When Sc2Mo2Cr7Co (space group Cmm2) (close pair) is calculated with HSE06 hybrid DFT, the average DOS within approximately ±0.4 eV of the Fermi level is 0.584 states/eV per atom.

We ran DFT-LDA on the point defect Mn_Fe in uranium iron silicide (UFe2Si2) (space group I4/mmm) (1 in 10) and found that its average DOS within approximately ±0.4 eV of the Fermi level is 1.316 states/eV per atom, its spin polarization near the Fermi level is 13.43 %, its net spin magnetization integrated over the cell is 1.822 Bohr magnetons and its maximum atom-resolved spin moment is 0.487 Bohr magnetons.

We ran DFT-LDA on In6GaP3As4 (space group R3m) (remark: doubtful: it includes the strain energy of another functional's geometry) and found that its ΔE_f is -0.2 eV/atom.

We ran HSE06 hybrid DFT on the (11-20) surface plane of rubidium chromium selenide (RbCrSe2) (space group P-3m1) (3.8 Å film) and found that its maximum atom-resolved spin moment is 3.270 Bohr magnetons.

When the (010) surface plane of lithium calcium gallium nitride (LiCaGaN2) (space group P2_1/c) (10.3 Å film) is calculated with HSE06 hybrid DFT, the IP is 4.5 eV.

We ran r2SCAN meta-GGA on Ba4Sr4Cu3AgSb4 (space group P-43m) and found that its ΔE_f is -0.7 eV/atom.

We ran DFT-LDA on a neutral H interstitial in Mg2Ag3In (space group Cmmm) (36-atom cell) and found that its average DOS within approximately ±0.4 eV of the Fermi level is 0.222 states/eV per atom.

When Rb3Te2Se (space group P3) is calculated with vdW-DF2, the ΔE_f is -1.0 eV/atom.

When perovskite SrIrO3 (space group Pnma) is calculated with GGA-PBEsol, the atomic volume is 12 A^3/atom.

We ran HISS on the (110) surface plane of sodium tantalum nitride (NaTaN2) (space group I-42d) (7.5 Å film) and found that its calculated energy gap is 2.4 eV.

We ran r2SCAN meta-GGA on the (010) surface of Au3In2Bi (space group Cmcm) (11.5 Å film) and found that its work function Φ is 4.1 eV.

When the (100) surface plane of cesium thallium chloride (Cs2Tl3Cl5) (space group C2/m) (6.7 Å film) is calculated with GGA-PBEsol, the surface formation energy is 0.2 J/m2.